Computed values

* Ni2TaP2, slab cut parallel to the (11-20) plane, slab thickness of about 15 Å, surface indexed in the ordered cell: HSE06 electron work function 4.8 eV